DFT results

AsCoIrLaP in No. 21 by MS-PBEl → formation energy per atom -0.83 eV/atom